DFT results

1. orthorhombic Cl4In2Mg (Pbam, #55): derived from DFT (r²SCAN) starting DFT (r2SCAN) gap for G0W0 1.88 eV
2. Dy2Mo2O7 pyrochlore: DFT (r2SCAN) shear modulus μ 88 GPa, tensile modulus 231 GPa
3. monoclinic CuMnO6Te (Pc, #7): DFT (r2SCAN) bulk modulus B0 197 GPa
4. CaCo12B6 (R-3m), no spin: DFT (r2SCAN) bulk modulus B0 230 GPa
5. monoclinic CdCu2S3SeSi (Cm, #8), (11-2) slab: DFT (r2SCAN) E_surf 0.5 J/m2
6. trigonal ordered CdSe0.8S0.2 (P3m1, #156): DD-r²SCANH with spin-orbit coupling bandgap difference (lowest direct − fundamental, DD-r2SCANH) 0.00 eV
7. monoclinic Ga2Mg2N4Sr (C2/m, #12), (10-2) slab: DFT (r2SCAN) E_surf 1.1 J/m2
8. tetragonal BMnY (P4/nmm, #129): DFT (r2SCAN) bulk modulus B0 78 GPa